DFT results

Li substituting for Si in Y5Si3 (space group P63/mcm) (1 in 12) was studied in DFT-PBEsol, where its density of states N(E) averaged over approximately EF ± 0.4 eV equals 0.785 states/eV per atom.
A neutral Sn antisite on the Cu site (Sn_Cu) in Pd2CuSn (space group P4/mmm, no. 123) (32-atom cell) was studied in HSEsol, where its density of states N(E) averaged over approximately EF ± 0.4 eV equals 0.398 states/eV per atom.
Within OFR2, a neutral Ni vacancy (site 2 of 2) in Ni2CuIn (space group I-4m2) (32-atom cell) is found to have a density of states N(E) averaged over approximately EF ± 0.4 eV of 0.740 states/eV per atom.
Within WC, ZrTiMnRu (space group F-43m, no. 216) is found to have a density of states N(E) averaged over approximately EF ± 0.4 eV of 0.810 states/eV per atom, a spin polarization around the Fermi energy of -18.19 %, a maximum spin magnetic moment on a single atom of 0.358 μB, a MCA energy (positive for easy-axis anisotropy) of 0.000 meV per atom, a MCA energy density (+ easy axis, − easy plane) of 0.000 MJ/m³ and an orbital magnetic moment μL of the most magnetic species of 0.013 μB.
Within DFT-PBEsol, FeNi7 (space group P-6m2, no. 187) is found to have a density of states N(E) averaged over approximately EF ± 0.4 eV of 1.447 states/eV per atom, a spin polarization around the Fermi energy of -59.48 % and a maximum spin magnetic moment on a single atom of 2.341 μB.
Ti-site Nb (Nb_Ti) (next to 8 Ti and 4 Zn) in Ti4AuZn (space group P4/mmm, no. 123) (1 in 16) was studied in N12, where its density of states N(E) averaged over approximately EF ± 0.4 eV equals 0.899 states/eV per atom.
Within r²SCAN+D3(BJ), Sn-site In (In_Sn) (site 1 of 3) in Sn3PtS5Te3 (space group Cm, no. 8) (1 in 6) is found to have a density of states N(E) averaged over approximately EF ± 0.4 eV of 0.134 states/eV per atom.
Within DFT-PBEsol, Au-site Hg (Hg_Au) in AuAg3 (space group I4/mmm, no. 139) (1 in 8) is found to have a density of states N(E) averaged over approximately EF ± 0.4 eV of 0.268 states/eV per atom.
Within SOGGA11, ScNi6Ge4 (space group P-6m2, no. 187) is found to have a density of states N(E) averaged over approximately EF ± 0.4 eV of 0.518 states/eV per atom.
Within PBEsol+SOC, Y4Zn3Ga (space group R-3m, no. 166) is found to have a density of states N(E) averaged over approximately EF ± 0.4 eV of 0.821 states/eV per atom.
A neutral Zn-on-La antisite in La2RuZn3 (space group R-3m) (24-atom cell) was studied in DFT (LDA), where its density of states N(E) averaged over approximately EF ± 0.4 eV equals 0.684 states/eV per atom.
W6IrCo (space group Pm-3, no. 200) was studied in DFT-PBEsol, where its density of states N(E) averaged over approximately EF ± 0.4 eV equals 1.083 states/eV per atom, its spin polarization around the Fermi energy equals -3.27 % and its maximum spin magnetic moment on a single atom equals 0.472 μB.
Cu-site Ag (Ag_Cu) in Co4Cu (space group P-6m2, no. 187) (25% Ag) was studied in DFT-PBEsol, where its density of states N(E) averaged over approximately EF ± 0.4 eV equals 0.942 states/eV per atom, its spin polarization around the Fermi energy equals -50.64 %, its total spin moment per cell equals 25.08 μB and its maximum spin magnetic moment on a single atom equals 1.643 μB.
A neutral Mo vacancy defect (Vac_Mo) (site 3 of 3) in TiMo3Te8 (space group Pmm2, no. 25) (24-atom cell) was studied in rVV10, where its density of states N(E) averaged over approximately EF ± 0.4 eV equals 0.456 states/eV per atom.
Hf2ZnC (space group P63/mmc, no. 194) was studied in DFT-r2SCAN, where its density of states N(E) averaged over approximately EF ± 0.4 eV equals 0.510 states/eV per atom.
A neutral Ni antisite on the Fe site (Ni_Fe) in La2FeNiGe4 (space group Amm2, no. 38) (32-atom cell) was studied in DFT-PBEsol (remark: doubtful), where its density of states N(E) averaged over approximately EF ± 0.4 eV equals 0.625 states/eV per atom, its spin polarization around the Fermi energy equals -7.66 %, its total spin moment per cell equals 1.253 μB and its maximum spin magnetic moment on a single atom equals 1.032 μB.
Si-site Ge (Ge_Si) in La2AlSi (space group Pmc21, no. 26) (1 in 8) was studied in DFT (LDA), where its density of states N(E) averaged over approximately EF ± 0.4 eV equals 0.907 states/eV per atom.
Within DFT-PBEsol, Mg substituting for In in Sr3Ag9In2 (space group C2/m) (1 in 4) is found to have a density of states N(E) averaged over approximately EF ± 0.4 eV of 0.422 states/eV per atom.
A neutral W vacancy defect (Va_W) (site 1 of 3) in VWN2 (space group P3m1, no. 156) (48-atom cell) was studied in r²SCAN+D3(BJ), where its density of states N(E) averaged over approximately EF ± 0.4 eV equals 0.369 states/eV per atom.
Within DFT-PBEsol, MgLa2Pt3Zn4 (space group P-4m2, no. 115) is found to have a density of states N(E) averaged over approximately EF ± 0.4 eV of 0.514 states/eV per atom.
Within HISS, Nb-site Au (Au_Nb) (11-fold site) in pentaniobium trisilicide (space group Fmmm, no. 69) (1 in 20) is found to have a density of states N(E) averaged over approximately EF ± 0.4 eV of 0.292 states/eV per atom.
Within DFT-HSE06, P-site Sn (Sn_P) in Li2SrAg2P2 (space group R-3m, no. 166) (1 in 8) is found to have a density of states N(E) averaged over approximately EF ± 0.4 eV of 0.101 states/eV per atom.
Mg-site In (In_Mg) in Ca2MgPt4Al3 (space group P-4m2, no. 115) (1 in 4) was studied in vdW-DF2, where its density of states N(E) averaged over approximately EF ± 0.4 eV equals 0.492 states/eV per atom.
Within rVV10, Hf-site Bi (Bi_Hf) in HfSnSe2Te2 (space group P-3m1, no. 164) (1 in 4) is found to have a density of states N(E) averaged over approximately EF ± 0.4 eV of 0.320 states/eV per atom.